RPBE + dilute-defect thermodynamics gives Ni2Al3 (P-3m1) (0.2 at.% excess Ni) (remark: the same calculation in r2SCAN missed its lab check on diffusion in compounds; a lower path may exist) a Q_eff ⊥ c (300 °C, Al antisite-vacancy pair, formation + migration) of 4.45 eV, a Q_eff ⊥ c (300 °C, Ni antisite-vacancy pair, formation + migration) of 4.63 eV and a Q2V,eff (⟂ c, 300 °C), E_f,2V + Em,2V of 4.27 eV.